fluorite-type purple plague, (311) facet, film 5.4 angstroms in thickness; r2SCAN+SOC; surface energy: 1.61 J/m2